Simulation summary

Crystal; Symmetry; Functional; Result
C₁₁H₁₆Cl₃N₅Pd; P-1, #2; HSE06; "computed least direct gap 3.91 eV; computed band gap with spin-orbit coupling 3.81 eV"
V₅W₄Fe; P4/mmm, #123; r²SCAN; "states at the Fermi level per eV per atom of its element (V 3d) 0.52; states at the Fermi level per eV per atom of its element (W 5d) 0.39; states at the Fermi level per eV per atom of its element (Fe 3d) 0.29"
CrCl₃·6H₂O; R-3c, #167; r2SCAN+U+rVV10; "nearest neighbours (O–H) 0.99 Å; nearest neighbours (Cr–O) 1.97 Å; nearest neighbours (H–Cl) 2.02 Å"
Zr₂MoO₆; P-1, #2; HSE06; sizes of the largest moments within atomic spheres (Mo) 1.12 μB